DFT results

| Formula | Space group | System | Method | Remark | Result |
|---|---|---|---|---|---|
| PbO | - | sheet, +2% uniaxial strain along a shortest lattice vector | DFT (PBE) | - | ionisation energy 4.53 eV |
| Ba2ZrTiO6 | P4/mmm | +1.5% biaxial strain in the (001) plane | DFT (PBE) | - | calculated smallest valence-to-conduction band gap at the same k-point 2.015 eV |
| TiNbN2 | P-6m2 | at 4 GPa | rSCAN | - | density of states within about 0.2 eV of the Fermi energy 0.451 states/eV per atom; average Fermi velocity 3.687 10⁵ m/s |
| Sc5InN6 | P4/mmm | - | DFT (r2SCAN) | without LO-TO splitting | maximum zone-center phonon frequency (no LO-TO splitting) 657 cm-1 |
| In4PAs3 | R3m | - | PET-OMAD-S (machine-learned potential) | - | K_0 55 GPa |
| ordered Ge₀.₂₅Si₀.₇₅C | Cm | +1% (001) biaxial strain | DFT (PBEsol) | - | density of states within about 0.2 eV of the Fermi energy 0.157 states/eV per atom |
| ordered TlCl₀.₅I₀.₅ | - | isolated sheet, +6% in-plane biaxial strain | HSE06@PBE | doubtful | electron affinity 2.73 eV |
| CaNSe₃ | R3̄ | - | PBE+D3(BJ) | - | density of states within about 0.2 eV of the Fermi energy 0.166 states/eV per atom |
| InGaAlAs₃ | Imm2 | +3% (100) biaxial strain | PBE+rVV10L | - | calculated band-gap energy 0.00 eV |
| tetragonal PbTiO3 | P4mm | -2% biaxial strain in the (110) plane | mBJ | - | harmonic mean of the directional hole effective masses 0.554 mₑ |
| RuSTe | Cm | - | DFT (PBE) | doubtful: it includes the strain energy of another functional's geometry | formation enthalpy -0.16 eV atom⁻¹ |
| TiMoN₂ | P3̄m1 | - | revPBE | - | Debye temperature from elastic constants 823.8 K |